Simulation summary

junction between Al0.4375Ga0.5625As0.25Sb0.75 and InPSb (Sb fraction 0.125) on InP(001) / HSE06+SOC / electron barrier from the first layer into the second: -0.803 eV / hole barrier from the first layer into the second: 0.573 eV / theoretical first layer's gap: 1.155 eV / theoretical second layer's gap: 0.925 eV
junction between ZnSSe (Se fraction 0.6875) and ZnSe on ZnS0.3125Se0.6875(001) / HSE06+SOC / electron barrier from the first layer into the second: -0.033 eV / hole barrier from the first layer into the second: -0.196 eV / theoretical first layer's gap: 2.560 eV / theoretical second layer's gap: 2.331 eV
junction between La0.5Bi0.5GaO3 and YScO3 on La0.5Bi0.5GaO3(001) / a dielectric-dependent hybrid+SOC (remark: this method failed a lab check: barrier for electrons) / electron barrier from the first layer into the second: 2.115 eV
junction between Si and SiGe (Ge fraction 0.90625) on Si(001) / HSE06+SOC / electron barrier from the first layer into the second: 0.343 eV / hole barrier from the first layer into the second: -0.953 eV / theoretical first layer's gap: 1.123 eV / theoretical second layer's gap: 0.513 eV